Computed values

PBEsol run on InCoS2 (#166), on the lattice of AuCoS2 finished: computed band gap = 0.00 eV
HSE06 run on Al2PAs (Pmn21), +2.4% uniaxial strain along [010], other dimensions held finished: computed band gap = 2.18 eV